Crystal & Case & Functional & Total energy per atom referenced to zero strain [meV atom⁻¹] & Uniaxial stress (+ tensile, − compressive) [GPa] \\
\hline
CuAu-I-type PtMn & uniaxial strain ∥ [001]: -0.8% & HSE & 0.434 & -0.771 \\